Calculated properties

Al2O3 (R-3c), (10-11) surface, corundum-type structure, 15.7 Å slab, with a stepped cut in a cell of 5.13 × 8.46 Å at 95°, for the O atom 1.04 Å below the outermost atom by DFT-r2SCAN → net Bader charge -1.62 e, shortest O-Al interatomic distance 1.679 Å
Mo2C (Pbcn), Be migration by the interstitial mechanism, axes a < c < b by optB86b-vdW on r2SCAN geometries (remark: not checked against measurements) → activation energy for migration within the (010) plane 1.96 eV, Em (3D) 2.08 eV, formation energy of the highest transition state for Be migration, referenced to bulk Be 3.61 eV
4H-SiC (P63mc), Rh on Si's site, 4H polytype, charge +1, on the Si site with 4 C at 1.89 to 1.90 Å, atom: Rh with 4 C at 1.97 to 2.00 Å, part of the defect by HSE06 ΔSCF on r2SCAN geometries (remark: such values missed their lab check, which had only other elements) → Rh 3d XPS chemical shift vs. interstitial Rh (q = -1) 3.17 eV
cleavage of CHCC* into CCC* + H* on a D0₂₃ ZrAl3(110) slab terminated by Al by rev-vdW-DF2 (remark: not checked against measurements) → energy change of the surface reaction, each species adsorbed on its own -0.24 eV
monoclinic HfO2, hydrogen in an interstitial position (H_i), net charge +1 e by PBEsol (partly with r2SCAN force constants) + T-matrix (remark: not checked against measurements; the defect's scattering is probably a little low; a charged defect's resonance can depend on the cell's size; the host's anharmonic force constants fit less well than usual) → minimum resonant phonon-scattering frequency, sharp or broad, from the phase shifts δ(ω) 7.9 THz
zinc-blende GaAs (F-43m), As on Ga's site next to B on Ga's site, charge +1, Cs symmetry, local vibrational mode: the 3rd highest of 3 by PBEsol at r2SCAN's lattice → harmonic vibrational frequency (64-site supercell, single k-point) 503 1/cm
reaction AlH3(N(CH3)3)* → AlH3* + N(CH3)3* on Al/Ir-terminated IrAl(110) precovered with 3.9 Al per nm², surface cell area 1.02 nm² by rev-vdW-DF2 (remark: this method missed its lab check on clean surfaces' barriers; the surface itself rearranges; the barrier may be far too high, as the path may not begin at the reactant's lowest pose; only an estimate, as no saddle converged) → transition-state energy relative to the adsorbed reactant 0.84 eV
ZnO(0001) (wurtzite, hydroxylated, 5.6 bridging OH/nm²), C atom (in C7H19N2Sn; bonded to 3 H and C; one of 2 alike) of the adsorbed product of the step O-H* + Sn(iPr)(NMe2)3 → O-Sn(iPr)(NMe2)2* + HNMe2, adsorbed at a surface density of 0.92 × 10¹⁴ per cm² by HSE06 ΔSCF on r2SCAN+rVV10 geometries (remark: its lab check passed, but had no case like this; the slab has an unscreened polarization field; the slab's own field lowers the top's lines by roughly 0.2 eV against the substrate's; the product may have lower forms) → EB(C 1s) (adsorbate-free surface E_vac = 0, calibrated to one experimental line) 288.94 eV
clean p(2×2)-reconstructed Ge(100) surface with asymmetric dimers, band of the symmetric N-C stretch of CH3 bonded to N (the higher in wavenumber of 2 such; 3 modes per cell) at the reacting site after the step Hf(NMe2)4 → Hf(NMe2)3* + NMe2*, cell area 1.3 nm² by rev-vdW-DF2 (remark: the product may have lower forms) → intensity-weighted mean harmonic frequency 931 1/cm
hexagonal AlTi2C (No. 194), sodium interstitial migration by optB86b-vdW on r2SCAN geometries (remark: not checked against measurements) → activation energy for migration within the (001) plane 0.15 eV, upper bound on the migration barrier for three-dimensional diffusion 7.21 eV, formation energy of the highest transition state for Na migration, referenced to bulk Na 3.62 eV
bare NiSi(010), in the setting Pnma, whose b is the shortest axis, surface Si atom (bonded to 6 Ni and Si, and to Hf of the adsorbate; 1.4 Å below the adsorbate-free surface's top heavy atom) beside intact adsorbed HfI4, coverage 0.89 per nm² by r2SCAN+rVV10 (remark: the thin slab distorts; the surface is metastable, as it has a lower form; partly dissociated, with a bond stretched by over 18%; at best metastable, as a reacted form is lower) → d_min(Si–Ni) 2.28 Å, largest bond length d(Si–Ni) 2.52 Å, bond distance R(Si–Si) 2.56 Å, Si–Hf bond length to the adsorbate 3.06 Å
Ti2CN (I41/amd), Y migration by the vacancy mechanism, an ordered alloy, on Ti's site, paired with a vacancy of Ti by RPBE on r2SCAN geometries (remark: not checked against measurements) → solute–vacancy binding energy (positive = attractive) 0.11 eV